{"formula": "(001)-oriented SnF4 surface", "case": "ligand transfer F* + AlCl(CH3)2 → Cl* + AlF(CH3)2, which hands Cl to a top Sn atom (originally bonded to 6 F), cell area 1.65 nm²", "xc": "r2SCAN+rVV10", "QTAIM charge of the reacting Sn atom in the transition state [e]": 2.71, "QTAIM charge of the reacting F atom in the transition state [e]": -0.80, "QTAIM charge of the reacting Al atom in the transition state [e]": 2.40, "QTAIM charge of the reacting Cl atom in the transition state [e]": -0.52}
{"formula": "hydroxylated rutile SnO2(110) with 4.7 on-top OH and 4.7 bridging OH per square nanometre", "case": "reaction O-SnCl3* + H2O → O-SnCl2(OH)* + HCl (co-reactant's ligand exchange; following O-H* + SnCl4 → O-SnCl3* + HCl; the grafted Sn is bonded to one O and one OH of the surface), surface supercell of 1.29 nm²", "xc": "r2SCAN+rVV10", "remark": "sensitive to the slab's thickness", "Bader net atomic charge on the reacting Sn atom, transition state [e]": 2.37, "Bader net atomic charge on the reacting Cl atom, transition state [e]": -0.57, "Bader net atomic charge on the reacting O atom, transition state [e]": -1.17, "Bader net atomic charge on the reacting H atom, transition state [e]": 0.48}